DFT results

Within DFT (PBEsol), BGeLiO4 (I-4, tetragonal) (+1.6% biaxial strain parallel to (001)) is found to have an electron band mass of 0.58 m₀.
Within DFT (PBEsol), AlBN2 (R3m, rhombohedral) is found to have a lattice parameter along the a axis of 2.847 Å, a lattice constant c of 14.02 Å, a crystal density of 3.330 g cm⁻³, an average nearest-neighbor distance ⟨dNN⟩ of 1.642 Å, a shortest Al–X distance (X in the first shell) of 1.806 Å and a d_max from Al to its first coordination shell of 1.882 Å.